Calculated properties

| Crystal | Space group | Case | Functional | Remark | ⁹¹Zr dipolar hyperfine term T (A∥ = a_iso + 2T) [MHz] |
|---|---|---|---|---|---|
| monoclinic O₂Zr | - | aluminum-hafnium pair (Al(Zr)–Hf(Zr)), charge 0, spin 1/2, about C1 symmetry, nucleus: Zr with 7 O at 2.05 to 2.32 Å, 2.32 Å from the atom with the most spin | DD-PBE0 on HSE06 geometries | a lower, rearranged state exists; the isotropic part lacks core polarization | 0.54 |
| HfO₄Zr | Pc, monoclinic | carbon-fluorine pair (C(O)–F(O)), polar orthorhombic phase, Hf and Zr in alternate (001) planes, charge -2, spin 1/2, on the O site with 1 Hf and 2 Zr at a mean 2.11 Å and the O site with 2 Hf and 2 Zr at a mean 2.19 Å, about C1 symmetry, nucleus: Zr with 6 O at 2.11 to 2.43 Å and 1 F at 2.14 Å, with the most spin | PBEsol on HSE06 geometries | hardly checked against measurements for such a metal; the orbital term is left out, and may be large; the isotropic part lacks core polarization | -10.6 |